* CF2C(O)O(a) → CF2(a) + CO2(a) on the rhodium (100) surface: optB88-vdW//rev-vdW-DF2 (remark: not checked against measurements) reaction energy with each species adsorbed separately -0.29 eV